Formula, Symmetry, Method, Remark, Bulk/shear modulus ratio, Longitudinal speed of sound [km s⁻¹], Transverse wave speed cT [km s⁻¹], Mean sound speed [km s⁻¹], Debye temperature θD [K], Minimum lattice contribution to the thermal conductivity [W/m·K]
MnZr2TiS6, R3, DFT-r2SCAN, -, 2.25, 5.77, 3.05, 3.41, 372, 0.89
tetragonal IrV, -, DFT-r2SCAN, "metallic, and in good metals electrons carry most of the heat", 2.01, 5.57, 3.05, 3.40, 423, 1.1
Y2O2Te, I4/mmm, DFT-r2SCAN, -, 2.02, 4.94, 2.70, 3.01, 335, 0.80
Ca3CuAu6Ge4, Imm2, DFT-r2SCAN, "metallic, and in good metals electrons carry most of the heat", 3.37, 3.46, 1.60, 1.80, 199, 0.51